Relaxed structures from a DFT study of a Ga vacancy near the interface of pseudomorphic Al0.5Ga0.5N on GaN(0001)

They can include metastable forms and reference structures, such as a clean host or a free molecule. Learned potentials proposed many of the starting structures, and made any amorphous part.

A periodic cell (Al40Ga119N160, charge +3), relaxed in r2SCAN:
319
Lattice="12.7344 0 0 0 11.0283 0 0 0 25.6158" pbc="T T T"
N 3.179 1.839 0.694
N 6.365 1.84 0.735
N 9.543 1.837 0.69
N 12.732 1.841 0.739
N 1.585 4.596 0.698
N 4.772 4.597 0.74
N 7.952 4.595 0.689
N 11.14 4.596 0.739
N 3.181 7.356 0.74
N 6.361 7.353 0.69
N 9.546 7.354 0.735
N 12.73 7.353 0.694
N 1.591 10.112 0.735
N 4.77 10.109 0.691
N 7.955 10.111 0.736
N 11.137 10.109 0.689
Ga 1.593 0.922 1.344
Ga 4.769 0.916 1.335
Ga 7.958 0.923 1.349
Ga 11.131 0.917 1.333
Ga -0.001 3.68 1.35
Ga 3.174 3.675 1.338
Ga 6.369 3.678 1.346
Ga 9.537 3.673 1.333
Ga 1.583 6.433 1.338
Ga 4.778 6.439 1.345
Ga 7.947 6.431 1.336
Ga 11.14 6.439 1.343
Ga 3.186 9.197 1.349
Ga 6.357 9.188 1.337
Ga 9.55 9.195 1.345
Ga 12.725 9.192 1.333
N 1.585 0.922 3.311
N 4.768 0.921 3.306
N 7.948 0.923 3.315
N 11.129 0.922 3.304
N 3.17 3.68 3.319
N 6.359 3.677 3.312
N 9.532 3.678 3.304
N 12.724 3.68 3.326
N 1.581 6.438 3.32
N 4.769 6.439 3.312
N 7.942 6.434 3.307
N 11.131 6.44 3.309
N 3.178 9.199 3.319
N 6.354 9.191 3.309
N 9.541 9.195 3.31
N 12.724 9.199 3.304
Ga 3.178 1.833 3.917
Ga 6.356 1.841 3.933
Ga 9.538 1.842 3.926
Ga 12.724 1.831 3.915
Ga 1.58 4.601 3.923
Ga 4.773 4.602 3.914
Ga 7.944 4.599 3.931
Ga 11.118 4.602 3.91
Ga 3.183 7.361 3.919
Ga 6.357 7.357 3.934
Ga 9.533 7.357 3.92
Ga 12.716 7.365 3.915
Ga 1.583 10.114 3.927
Ga 4.771 10.117 3.935
Ga 7.946 10.111 3.925
Ga 11.129 10.113 3.924
N 3.175 1.835 5.894
N 6.349 1.846 5.914
N 9.534 1.843 5.897
N 12.724 1.828 5.899
N 1.57 4.606 5.943
N 4.768 4.603 5.892
N 7.931 4.599 5.907
N 11.107 4.606 5.89
N 3.184 7.366 5.904
N 6.344 7.354 5.91
N 9.527 7.356 5.892
N 12.708 7.373 5.893
N 1.582 10.124 5.907
N 4.766 10.124 5.912
N 7.94 10.111 5.897
N 11.125 10.114 5.895
Ga 3.199 3.665 6.448
Ga 12.673 3.662 6.448
Ga 1.591 0.93 6.525
Ga 4.764 0.927 6.535
Ga 7.943 0.917 6.514
Ga 11.118 0.918 6.506
Ga 6.346 3.68 6.533
Ga 9.516 3.677 6.511
Ga 4.764 6.428 6.53
Ga 7.939 6.438 6.518
Ga 11.115 6.446 6.502
Ga 1.574 6.488 6.452
Ga 3.177 9.208 6.517
Ga 6.354 9.192 6.523
Ga 9.53 9.193 6.51
Ga 12.719 9.214 6.511
N 7.943 0.915 8.485
N 11.129 0.927 8.478
N 1.608 0.958 8.527
N 4.74 0.95 8.526
N 3.153 3.688 8.461
N 6.309 3.683 8.526
N 9.513 3.681 8.485
N 12.681 3.676 8.482
N 4.743 6.398 8.53
N 7.931 6.435 8.487
N 11.121 6.447 8.479
N 1.567 6.472 8.483
N 3.172 9.201 8.492
N 6.342 9.185 8.495
N 9.535 9.192 8.48
N 12.732 9.217 8.486
Ga 1.55 4.614 8.661
Ga 6.366 1.833 9.12
Ga 9.531 1.839 9.1
Ga 12.715 1.829 9.085
Ga 7.918 4.602 9.108
Ga 11.087 4.616 9.081
Ga 6.342 7.345 9.118
Ga 3.178 7.371 9.092
Ga 9.518 7.359 9.105
Ga 12.695 7.384 9.08
Ga 1.59 10.133 9.112
Ga 4.766 10.126 9.11
Ga 7.941 10.102 9.109
Ga 11.12 10.115 9.09
Ga 3.182 1.905 9.155
Ga 4.707 4.563 9.158
N 12.71 7.382 11.048
N 0.006 1.842 11.052
N 6.406 1.811 11.075
N 9.556 1.838 11.064
N 7.888 4.59 11.07
N 11.102 4.619 11.051
N 6.294 7.29 11.08
N 9.52 7.337 11.069
N 3.175 7.361 11.06
N 7.941 10.074 11.072
N 11.13 10.107 11.053
N 1.619 10.194 11.082
N 4.771 10.156 11.07
N 3.287 2.146 11.227
N 4.544 4.354 11.236
Ga 7.978 0.881 11.711
Ga 11.109 0.885 11.716
Ga 1.625 1.022 11.736
Ga 6.347 3.606 11.745
Ga 9.466 3.665 11.716
Ga 4.705 6.367 11.743
Ga 7.924 6.424 11.724
Ga 11.109 6.457 11.717
Ga 6.345 9.165 11.719
Ga 9.535 9.173 11.707
Ga 3.208 9.257 11.715
Ga 12.728 9.273 11.716
Ga 4.837 0.954 11.754
Ga 12.426 3.525 11.786
N 3.296 3.603 11.754
Ga 1.572 6.777 11.807
N 3.247 3.605 13.375
N 0.049 3.689 13.613
N 1.571 6.41 13.646
N 11.181 6.45 13.648
N 9.597 9.199 13.649
N 1.646 0.936 13.652
N 4.79 0.871 13.686
N 8.018 0.918 13.654
N 11.135 0.896 13.668
N 6.44 3.665 13.667
N 9.541 3.652 13.668
N 4.811 6.429 13.659
N 7.936 6.402 13.678
N 6.347 9.15 13.674
N 3.228 9.196 13.65
N 12.721 9.168 13.665
Al 3.234 1.796 14.216
Al 1.634 4.573 14.153
Ga 4.831 4.571 14.242
Ga 0.021 1.805 14.301
Ga 6.411 1.812 14.308
Al 9.567 1.827 14.276
Al 7.983 4.589 14.282
Ga 11.136 4.614 14.3
Al 6.385 7.339 14.273
Ga 3.226 7.356 14.309
Ga 9.549 7.352 14.291
Al 12.716 7.356 14.285
Ga 1.609 10.1 14.289
Al 4.802 10.086 14.281
Ga 7.973 10.093 14.289
Al 11.149 10.099 14.275
N 1.603 4.551 16.049
N 3.172 1.829 16.099
N 6.419 1.841 16.239
N 9.537 1.81 16.156
N 0.047 1.85 16.221
N 4.812 4.591 16.185
N 7.946 4.567 16.16
N 11.197 4.605 16.224
N 6.345 7.32 16.154
N 12.72 7.323 16.152
N 3.224 7.36 16.229
N 9.595 7.36 16.231
N 1.638 10.123 16.225
N 4.754 10.079 16.159
N 8.002 10.114 16.232
N 11.126 10.082 16.154
Al 1.622 0.922 16.795
Ga 4.783 0.907 16.808
Al 7.984 0.908 16.818
Ga 11.147 0.905 16.822
Al 0.036 3.675 16.784
Ga 3.196 3.661 16.802
Al 6.39 3.666 16.804
Ga 9.559 3.659 16.824
Ga 1.6 6.404 16.795
Al 4.796 6.42 16.802
Ga 7.964 6.42 16.822
Al 11.159 6.431 16.816
Ga 0.008 9.182 16.822
Al 3.202 9.189 16.817
Ga 6.373 9.173 16.823
Al 9.569 9.184 16.815
N 1.645 0.937 18.678
N 8.008 0.932 18.699
N 0.058 3.696 18.669
N 3.162 3.652 18.743
N 6.411 3.692 18.686
N 1.571 6.398 18.741
N 4.82 6.44 18.683
N 11.19 6.447 18.693
N 3.228 9.201 18.695
N 9.599 9.204 18.696
N 4.75 0.896 18.754
N 11.127 0.896 18.764
N 9.535 3.652 18.765
N 7.938 6.409 18.765
N 6.345 9.164 18.766
N 12.716 9.165 18.762
Ga 0.026 1.841 19.338
Al 3.191 1.83 19.341
Ga 6.386 1.837 19.343
Al 9.559 1.829 19.348
Al 1.601 4.585 19.342
Ga 4.794 4.592 19.346
Al 7.965 4.587 19.343
Ga 11.168 4.593 19.343
Al 0.009 7.341 19.34
Ga 3.202 7.346 19.34
Al 6.371 7.341 19.344
Ga 1.612 10.111 19.345
Al 4.78 10.101 19.343
Al 11.15 10.1 19.347
Ga 9.569 7.351 19.35
Ga 7.978 10.106 19.35
N 3.155 1.816 21.226
N 9.524 1.813 21.232
N 1.565 4.57 21.225
N 7.93 4.569 21.229
N 6.336 7.326 21.229
N 12.709 7.326 21.225
N 4.746 10.086 21.228
N 11.115 10.085 21.231
N 0.041 1.855 21.292
N 6.404 1.852 21.296
N 4.811 4.608 21.297
N 11.184 4.608 21.295
N 3.22 7.364 21.293
N 9.59 7.365 21.301
N 1.63 10.126 21.297
N 7.997 10.122 21.301
Al 1.603 0.92 21.874
Ga 4.772 0.91 21.874
Al 7.97 0.918 21.874
Ga 11.142 0.911 21.873
Al 0.013 3.676 21.875
Ga 3.18 3.667 21.877
Al 6.378 3.675 21.874
Ga 9.549 3.667 21.873
Ga 1.59 6.423 21.875
Al 4.785 6.431 21.875
Ga 7.955 6.423 21.873
Al 11.155 6.432 21.874
Al 3.194 9.189 21.872
Ga 6.363 9.181 21.874
Al 9.562 9.189 21.876
Ga 12.733 9.181 21.873
N 1.629 0.939 23.768
N 4.742 0.898 23.831
N 7.996 0.939 23.767
N 11.112 0.899 23.831
N 0.039 3.696 23.769
N 3.15 3.655 23.833
N 6.403 3.696 23.767
N 9.519 3.656 23.831
N 1.56 6.411 23.833
N 7.925 6.412 23.83
N 4.811 6.452 23.769
N 11.181 6.452 23.768
N 3.221 9.208 23.766
N 6.334 9.169 23.83
N 9.588 9.21 23.769
N 12.703 9.168 23.83
Ga 0.006 1.84 24.396
Al 3.182 1.836 24.405
Ga 6.373 1.839 24.394
Al 9.548 1.835 24.402
Al 1.59 4.593 24.407
Ga 4.781 4.596 24.397
Al 7.956 4.593 24.402
Ga 11.149 4.596 24.396
Al 6.365 7.35 24.403
Al 12.733 7.349 24.405
Ga 3.189 7.354 24.397
Ga 9.556 7.354 24.393
Ga 1.599 10.111 24.393
Al 4.773 10.106 24.403
Ga 7.964 10.111 24.395
Al 11.141 10.107 24.402

A periodic cell (Al40Ga119N160, charge +3), relaxed in r2SCAN:
319
Lattice="12.7344 0 0 0 11.0283 0 0 0 25.6158" pbc="T T T"
N 0.004 1.84 0.734
N 3.183 1.84 0.694
N 6.371 1.841 0.738
N 9.553 1.838 0.689
N 1.594 4.595 0.693
N 4.78 4.598 0.743
N 7.96 4.594 0.693
N 11.149 4.598 0.734
N 0.001 7.353 0.689
N 3.188 7.356 0.74
N 6.367 7.353 0.693
N 9.557 7.354 0.734
N 1.596 10.111 0.735
N 4.774 10.11 0.689
N 7.963 10.112 0.734
N 11.145 10.11 0.69
Ga 1.596 0.922 1.346
Ga 4.772 0.916 1.331
Ga 7.969 0.923 1.344
Ga 11.142 0.917 1.336
Ga 0.007 3.678 1.346
Ga 3.181 3.675 1.337
Ga 6.377 3.68 1.349
Ga 9.553 3.674 1.332
Ga 1.588 6.433 1.332
Ga 7.959 6.433 1.33
Ga 11.153 6.437 1.347
Ga 3.19 9.197 1.349
Ga 6.364 9.192 1.332
Ga 9.56 9.195 1.344
Ga 12.732 9.188 1.337
Ga 4.783 6.439 1.35
N 1.596 0.923 3.313
N 4.779 0.92 3.303
N 7.97 0.924 3.311
N 11.151 0.922 3.307
N 0.009 3.677 3.311
N 3.191 3.68 3.318
N 6.378 3.681 3.325
N 9.563 3.678 3.303
N 1.595 6.437 3.304
N 4.783 6.441 3.327
N 7.968 6.439 3.301
N 11.156 6.436 3.314
N 0.007 9.191 3.308
N 3.19 9.199 3.318
N 6.37 9.199 3.303
N 9.562 9.195 3.309
Ga 0.006 1.842 3.932
Ga 3.188 1.833 3.917
Ga 6.373 1.831 3.914
Ga 9.562 1.842 3.925
Ga 1.591 4.603 3.917
Ga 4.785 4.601 3.918
Ga 7.981 4.604 3.913
Ga 11.155 4.598 3.927
Ga 0.009 7.357 3.934
Ga 3.179 7.362 3.918
Ga 6.385 7.366 3.914
Ga 9.564 7.357 3.92
Ga 1.593 10.116 3.931
Ga 4.782 10.116 3.93
Ga 7.97 10.113 3.919
Ga 11.152 10.113 3.928
N 0.013 1.847 5.913
N 3.188 1.835 5.894
N 6.373 1.828 5.899
N 9.564 1.844 5.896
N 1.595 4.604 5.894
N 4.793 4.606 5.941
N 7.991 4.607 5.891
N 11.167 4.599 5.904
N 0.02 7.354 5.91
N 3.178 7.366 5.903
N 6.391 7.374 5.891
N 9.57 7.357 5.891
N 1.597 10.124 5.909
N 4.781 10.125 5.909
N 7.973 10.114 5.893
N 11.157 10.111 5.898
Ga 3.164 3.665 6.447
Ga 6.423 3.662 6.447
Ga 4.789 6.489 6.449
Ga 1.599 0.927 6.534
Ga 4.772 0.931 6.526
Ga 7.979 0.918 6.506
Ga 11.154 0.918 6.514
Ga 0.016 3.681 6.533
Ga 9.582 3.678 6.511
Ga 1.598 6.428 6.531
Ga 7.982 6.447 6.502
Ga 11.158 6.438 6.517
Ga 0.01 9.193 6.522
Ga 3.185 9.209 6.516
Ga 6.379 9.215 6.51
Ga 9.566 9.194 6.509
N 7.966 0.928 8.48
N 11.152 0.915 8.482
N 1.621 0.951 8.528
N 4.753 0.959 8.525
N 0.051 3.683 8.527
N 3.209 3.689 8.46
N 6.415 3.677 8.479
N 9.583 3.682 8.484
N 1.618 6.398 8.528
N 7.974 6.447 8.476
N 11.164 6.436 8.488
N 4.795 6.474 8.482
N 0.02 9.186 8.494
N 3.19 9.202 8.492
N 6.365 9.218 8.485
N 9.56 9.193 8.479
Ga 4.812 4.616 8.657
Ga 6.379 1.831 9.085
Ga 9.566 1.84 9.1
Ga 12.728 1.833 9.119
Ga 8.008 4.618 9.079
Ga 11.177 4.602 9.109
Ga 0.022 7.345 9.116
Ga 3.182 7.371 9.09
Ga 6.404 7.385 9.08
Ga 9.576 7.359 9.104
Ga 1.596 10.125 9.111
Ga 4.772 10.135 9.11
Ga 7.976 10.115 9.092
Ga 11.155 10.104 9.106
Ga 3.182 1.906 9.156
Ga 1.655 4.564 9.158
N 7.991 4.622 11.046
N 6.391 7.384 11.048
N 6.349 1.844 11.053
N 9.544 1.839 11.064
N 12.684 1.811 11.074
N 11.204 4.59 11.074
N 0.071 7.291 11.079
N 9.569 7.338 11.068
N 3.181 7.361 11.058
N 7.966 10.106 11.059
N 11.154 10.077 11.066
N 1.589 10.151 11.075
N 4.742 10.198 11.078
N 3.079 2.143 11.228
N 1.813 4.358 11.231
Ga 7.987 0.888 11.706
Ga 11.117 0.88 11.721
Ga 1.524 0.954 11.741
Ga 4.735 1.021 11.748
Ga 0.013 3.606 11.741
Ga 9.626 3.667 11.717
Ga 11.17 6.427 11.712
Ga 7.985 6.455 11.729
Ga 0.012 9.165 11.718
Ga 9.563 9.173 11.706
Ga 3.156 9.258 11.715
Ga 6.365 9.275 11.718
Ga 6.676 3.523 11.79
N 3.057 3.603 11.768
Ga 1.655 6.368 11.751
Ga 4.789 6.782 11.794
N 3.05 3.598 13.371
N 7.964 0.932 13.644
N 6.38 3.688 13.629
N 4.793 6.442 13.631
N 3.2 9.195 13.649
N 9.565 9.199 13.649
N 1.573 0.905 13.664
N 4.72 0.9 13.675
N 11.08 0.882 13.677
N 9.493 3.652 13.666
N 12.716 3.665 13.664
N 1.554 6.396 13.678
N 7.917 6.413 13.672
N 11.162 6.439 13.653
N 6.316 9.166 13.665
N 12.688 9.151 13.672
Al 3.132 1.792 14.215
Al 1.528 4.576 14.216
Ga 4.721 4.565 14.173
Ga 6.348 1.803 14.305
Al 9.532 1.827 14.274
Ga 12.69 1.813 14.306
Al 7.961 4.61 14.286
Ga 11.115 4.591 14.296
Al 12.714 7.34 14.272
Ga 3.144 7.354 14.307
Al 6.382 7.354 14.285
Ga 9.552 7.352 14.291
Ga 1.562 10.085 14.296
Al 4.756 10.098 14.273
Ga 7.954 10.1 14.291
Al 11.126 10.093 14.273
N 3.128 1.829 16.099
N 1.557 4.551 16.1
N 4.767 4.591 16.129
N 4.725 10.086 16.15
N 0.006 1.841 16.237
N 6.379 1.849 16.226
N 9.498 1.811 16.154
N 7.906 4.569 16.152
N 11.154 4.603 16.233
N 6.317 7.324 16.151
N 12.692 7.319 16.153
N 3.2 7.36 16.227
N 9.566 7.36 16.231
N 1.609 10.116 16.232
N 7.972 10.118 16.229
N 11.097 10.077 16.156
Al 1.579 0.916 16.799
Ga 4.74 0.912 16.805
Al 7.951 0.913 16.816
Ga 11.113 0.899 16.824
Ga 3.156 3.661 16.801
Al 6.347 3.674 16.788
Ga 9.527 3.659 16.823
Al 12.725 3.666 16.799
Ga 1.568 6.407 16.806
Al 4.764 6.418 16.788
Ga 7.94 6.423 16.823
Al 11.134 6.427 16.815
Al 3.175 9.188 16.816
Ga 6.342 9.182 16.821
Al 9.543 9.184 16.815
Ga 12.711 9.173 16.822
N 1.621 0.935 18.682
N 4.726 0.897 18.749
N 7.979 0.934 18.695
N 0.028 3.693 18.682
N 3.142 3.651 18.742
N 6.381 3.695 18.671
N 1.551 6.401 18.75
N 4.8 6.436 18.671
N 11.167 6.448 18.696
N 3.209 9.201 18.693
N 9.573 9.205 18.696
N 11.098 0.894 18.767
N 9.505 3.651 18.764
N 7.915 6.409 18.762
N 6.322 9.164 18.762
N 12.693 9.164 18.765
Ga -0.001 1.838 19.341
Al 3.167 1.83 19.341
Ga 6.36 1.84 19.34
Al 9.534 1.829 19.347
Al 1.577 4.584 19.341
Ga 4.77 4.592 19.346
Al 7.939 4.586 19.34
Ga 11.142 4.594 19.345
Ga 3.183 7.345 19.339
Al 6.348 7.34 19.339
Al 12.721 7.341 19.342
Ga 9.549 7.351 19.35
Ga 1.59 10.109 19.344
Al 4.758 10.102 19.342
Ga 7.955 10.107 19.35
Al 11.127 10.099 19.347
N 3.142 1.816 21.225
N 9.508 1.813 21.231
N 1.552 4.569 21.225
N 7.913 4.569 21.225
N 6.322 7.326 21.225
N 12.696 7.326 21.228
N 4.733 10.088 21.227
N 11.101 10.084 21.231
N 0.026 1.853 21.294
N 6.389 1.855 21.293
N 4.798 4.609 21.295
N 11.168 4.608 21.297
N 3.21 7.364 21.292
N 9.574 7.365 21.301
N 1.617 10.125 21.296
N 7.982 10.123 21.301
Al 1.591 0.919 21.873
Ga 4.759 0.912 21.873
Al 7.956 0.919 21.873
Ga 11.128 0.91 21.872
Al -0.001 3.675 21.873
Ga 3.168 3.667 21.876
Al 6.364 3.675 21.875
Ga 9.534 3.668 21.872
Ga 1.578 6.423 21.873
Al 4.773 6.432 21.875
Ga 7.942 6.423 21.873
Al 11.143 6.432 21.873
Al 3.182 9.189 21.871
Ga 6.35 9.18 21.872
Al 9.549 9.189 21.876
Ga 12.72 9.181 21.873
N 1.627 0.939 23.767
N 4.739 0.899 23.831
N 7.991 0.94 23.767
N 11.107 0.898 23.829
N 0.035 3.696 23.766
N 3.148 3.655 23.833
N 6.4 3.696 23.769
N 9.514 3.656 23.83
N 1.557 6.412 23.831
N 7.922 6.412 23.831
N 4.809 6.452 23.769
N 11.177 6.452 23.766
N 3.217 9.208 23.765
N 6.33 9.168 23.83
N 9.585 9.21 23.768
N 12.699 9.169 23.829
Ga 0.003 1.84 24.393
Al 3.179 1.836 24.405
Ga 6.37 1.84 24.396
Al 9.547 1.835 24.401
Al 1.588 4.592 24.405
Ga 4.779 4.597 24.398
Al 7.955 4.592 24.404
Ga 11.147 4.597 24.392
Al 6.362 7.35 24.404
Al 12.73 7.35 24.402
Ga 3.187 7.355 24.396
Ga 9.555 7.354 24.393
Ga 1.595 10.111 24.393
Al 4.77 10.106 24.401
Ga 7.962 10.111 24.393
Al 11.139 10.107 24.403

A periodic cell (Al40Ga119N160, charge +2, net moment 1 μB), relaxed in r2SCAN:
319
Lattice="12.7344 0 0 0 11.0283 0 0 0 25.6158" pbc="T T T"
N 3.176 1.841 0.691
N 6.362 1.842 0.735
N 9.542 1.84 0.689
N 12.731 1.843 0.735
N 1.583 4.598 0.692
N 4.77 4.599 0.737
N 7.948 4.597 0.688
N 11.137 4.599 0.735
N 3.179 7.358 0.737
N 6.357 7.354 0.69
N 9.544 7.356 0.733
N 12.727 7.356 0.689
N 1.589 10.114 0.734
N 4.767 10.112 0.691
N 7.952 10.114 0.735
N 11.135 10.112 0.687
Ga 4.764 0.919 1.341
Ga 11.13 0.92 1.337
Ga 3.171 3.677 1.339
Ga 9.535 3.677 1.337
Ga 1.58 6.436 1.339
Ga 7.944 6.433 1.339
Ga 11.139 6.441 1.347
Ga 6.354 9.19 1.341
Ga 9.548 9.197 1.348
Ga 12.723 9.193 1.337
Ga 1.591 0.926 1.35
Ga 7.955 0.925 1.352
Ga 6.364 3.682 1.353
Ga 12.731 3.682 1.35
Ga 4.774 6.44 1.352
Ga 3.183 9.198 1.355
N 1.583 0.928 3.315
N 4.761 0.925 3.311
N 7.944 0.927 3.316
N 11.128 0.926 3.305
N 3.166 3.682 3.311
N 6.351 3.682 3.317
N 9.529 3.682 3.305
N 12.72 3.683 3.317
N 1.577 6.442 3.31
N 4.762 6.439 3.317
N 7.938 6.437 3.308
N 11.129 6.443 3.311
N 3.174 9.2 3.321
N 6.349 9.194 3.311
N 9.538 9.199 3.31
N 12.722 9.201 3.305
Ga 3.173 1.845 3.935
Ga 6.351 1.845 3.941
Ga 9.536 1.845 3.932
Ga 12.721 1.841 3.928
Ga 1.575 4.605 3.926
Ga 4.761 4.601 3.932
Ga 7.939 4.601 3.938
Ga 11.12 4.603 3.922
Ga 3.173 7.36 3.933
Ga 6.35 7.359 3.941
Ga 9.531 7.36 3.926
Ga 12.717 7.365 3.927
Ga 1.579 10.119 3.935
Ga 4.765 10.12 3.944
Ga 7.943 10.114 3.931
Ga 11.128 10.117 3.93
N 6.344 1.848 5.918
N 9.531 1.846 5.898
N 12.723 1.844 5.907
N 3.169 1.854 5.911
N 1.563 4.611 5.907
N 4.748 4.601 5.909
N 7.924 4.601 5.909
N 11.11 4.607 5.895
N 3.17 7.362 5.912
N 6.336 7.356 5.914
N 9.522 7.361 5.893
N 12.71 7.372 5.898
N 1.579 10.13 5.909
N 4.758 10.128 5.916
N 7.936 10.114 5.899
N 11.123 10.12 5.896
Ga 1.586 0.937 6.538
Ga 4.754 0.935 6.545
Ga 7.941 0.922 6.521
Ga 11.121 0.927 6.516
Ga 3.157 3.689 6.501
Ga 6.335 3.684 6.543
Ga 9.517 3.683 6.518
Ga 12.695 3.684 6.488
Ga 4.754 6.429 6.542
Ga 7.934 6.441 6.525
Ga 11.113 6.449 6.51
Ga 1.565 6.46 6.492
Ga 3.168 9.205 6.527
Ga 6.347 9.196 6.53
Ga 9.53 9.199 6.517
Ga 12.717 9.214 6.518
N 7.941 0.919 8.488
N 11.129 0.935 8.481
N 1.605 0.961 8.531
N 4.735 0.953 8.533
N 3.111 3.713 8.505
N 6.302 3.684 8.533
N 9.505 3.685 8.484
N 12.68 3.691 8.486
N 4.737 6.399 8.536
N 7.926 6.439 8.49
N 1.554 6.468 8.488
N 11.112 6.454 8.477
N 3.166 9.2 8.497
N 6.337 9.189 8.499
N 9.533 9.2 8.483
N 12.726 9.225 8.485
Ga 1.518 4.635 8.977
Ga 6.362 1.834 9.128
Ga 9.532 1.845 9.107
Ga 12.714 1.846 9.1
Ga 7.916 4.604 9.116
Ga 11.081 4.621 9.093
Ga 6.334 7.345 9.123
Ga 3.163 7.366 9.107
Ga 9.514 7.365 9.109
Ga 12.688 7.392 9.092
Ga 1.585 10.137 9.12
Ga 4.756 10.125 9.119
Ga 7.938 10.105 9.115
Ga 11.122 10.126 9.104
Ga 3.176 1.915 9.165
Ga 4.695 4.562 9.168
N 6.408 1.803 11.081
N 9.56 1.841 11.066
N 0.024 1.889 11.06
N 7.9 4.588 11.076
N 11.095 4.625 11.054
N 3.141 7.327 11.069
N 6.289 7.287 11.083
N 9.51 7.352 11.07
N 12.699 7.398 11.05
N 4.757 10.135 11.078
N 7.939 10.077 11.076
N 11.141 10.131 11.064
N 1.618 10.195 11.084
N 3.304 2.135 11.238
N 4.56 4.342 11.246
Ga 7.989 0.884 11.712
Ga 11.143 0.93 11.714
Ga 1.62 1.024 11.732
Ga 6.364 3.602 11.747
Ga 9.507 3.67 11.716
Ga 12.642 3.693 11.686
Ga 4.69 6.366 11.74
Ga 7.924 6.424 11.723
Ga 1.529 6.516 11.704
Ga 11.107 6.463 11.7
Ga 3.179 9.211 11.714
Ga 6.342 9.161 11.718
Ga 9.546 9.188 11.705
Ga 0.004 9.252 11.715
Ga 4.839 0.933 11.756
N 3.331 3.58 11.767
N 3.264 3.596 13.38
N 0.061 3.694 13.597
N 1.572 6.398 13.627
N 11.182 6.451 13.639
N 9.6 9.201 13.65
N 1.649 0.937 13.652
N 4.796 0.865 13.69
N 8.023 0.917 13.656
N 11.139 0.9 13.668
N 6.447 3.662 13.671
N 9.545 3.651 13.671
N 4.811 6.426 13.658
N 7.938 6.401 13.679
N 6.349 9.147 13.675
N 3.228 9.192 13.651
N 12.722 9.17 13.667
Al 1.632 4.575 14.15
Al 3.237 1.791 14.211
Ga 4.836 4.57 14.237
Ga 0.022 1.829 14.272
Ga 6.414 1.809 14.304
Al 9.574 1.829 14.269
Al 7.992 4.588 14.277
Ga 11.157 4.604 14.269
Al -0.001 7.349 14.255
Ga 3.201 7.344 14.28
Al 6.383 7.336 14.268
Ga 9.558 7.35 14.28
Ga 1.608 10.1 14.279
Al 4.8 10.078 14.275
Ga 7.976 10.091 14.283
Al 11.156 10.104 14.265
N 3.176 1.827 16.098
N 1.609 4.548 16.053
N 12.724 7.321 16.136
N 6.421 1.84 16.24
N 9.539 1.81 16.154
N 0.05 1.853 16.209
N 4.816 4.59 16.184
N 7.949 4.567 16.159
N 11.202 4.605 16.21
N 6.347 7.319 16.152
N 3.224 7.357 16.216
N 9.597 7.36 16.227
N 1.64 10.123 16.221
N 4.756 10.076 16.157
N 8.003 10.113 16.231
N 11.128 10.082 16.15
Al 1.621 0.922 16.782
Ga 4.785 0.905 16.801
Al 7.988 0.908 16.812
Ga 11.154 0.907 16.808
Al 0.039 3.674 16.772
Ga 3.199 3.659 16.795
Al 6.393 3.666 16.798
Ga 9.567 3.661 16.81
Ga 1.602 6.404 16.782
Al 4.794 6.42 16.79
Ga 7.967 6.42 16.813
Al 11.165 6.429 16.797
Ga 0.01 9.178 16.806
Al 3.201 9.184 16.804
Ga 6.375 9.172 16.815
Al 9.572 9.184 16.805
N 1.646 0.937 18.671
N 8.01 0.932 18.696
N 0.059 3.696 18.663
N 3.164 3.651 18.741
N 6.413 3.692 18.683
N 1.572 6.398 18.735
N 4.821 6.441 18.677
N 11.192 6.447 18.683
N 3.229 9.2 18.687
N 9.6 9.205 18.691
N 4.752 0.895 18.751
N 11.129 0.897 18.757
N 9.537 3.652 18.758
N 7.94 6.409 18.761
N 6.346 9.164 18.762
N 12.717 9.164 18.754
Ga 0.027 1.841 19.328
Al 3.192 1.83 19.334
Ga 6.387 1.836 19.336
Al 9.562 1.83 19.339
Al 1.602 4.585 19.332
Ga 4.796 4.593 19.338
Al 7.968 4.587 19.335
Ga 11.17 4.594 19.332
Al 0.01 7.341 19.329
Ga 3.202 7.345 19.331
Al 6.372 7.341 19.336
Ga 9.572 7.351 19.339
Ga 1.613 10.111 19.333
Al 4.781 10.1 19.335
Ga 7.979 10.106 19.343
Al 11.152 10.101 19.336
N 3.155 1.816 21.221
N 9.524 1.814 21.226
N 1.565 4.571 21.219
N 7.93 4.57 21.224
N 6.336 7.327 21.224
N 12.709 7.327 21.218
N 4.746 10.086 21.223
N 11.115 10.086 21.224
N 0.041 1.856 21.287
N 6.404 1.853 21.293
N 4.812 4.609 21.292
N 11.185 4.61 21.289
N 3.22 7.365 21.288
N 9.59 7.366 21.295
N 1.63 10.127 21.29
N 7.997 10.123 21.298
Al 1.603 0.92 21.868
Ga 4.772 0.911 21.869
Al 7.97 0.919 21.869
Ga 11.143 0.912 21.867
Al 0.012 3.676 21.869
Ga 3.181 3.668 21.87
Al 6.378 3.675 21.869
Ga 9.55 3.668 21.867
Ga 1.589 6.424 21.869
Al 4.784 6.433 21.869
Ga 7.955 6.424 21.868
Al 11.155 6.433 21.867
Al 3.193 9.19 21.866
Ga 6.363 9.181 21.869
Al 9.562 9.19 21.87
Ga 12.733 9.182 21.866
N 1.629 0.94 23.763
N 4.741 0.899 23.827
N 7.995 0.94 23.764
N 11.11 0.9 23.826
N 0.037 3.697 23.763
N 3.149 3.657 23.828
N 6.402 3.697 23.764
N 9.517 3.657 23.826
N 1.558 6.413 23.827
N 7.924 6.414 23.827
N 4.81 6.454 23.764
N 11.18 6.454 23.763
N 3.22 9.21 23.762
N 6.332 9.17 23.828
N 9.587 9.211 23.765
N 12.702 9.17 23.825
Ga 0.005 1.841 24.394
Al 3.181 1.837 24.403
Ga 6.372 1.841 24.395
Al 9.547 1.837 24.401
Al 1.588 4.594 24.404
Ga 4.78 4.598 24.395
Al 7.955 4.594 24.402
Ga 11.147 4.598 24.393
Ga 3.188 7.356 24.395
Al 6.363 7.351 24.402
Ga 9.555 7.355 24.392
Al 12.731 7.351 24.402
Ga 1.597 10.112 24.393
Al 4.771 10.108 24.403
Ga 7.963 10.113 24.394
Al 11.14 10.108 24.401
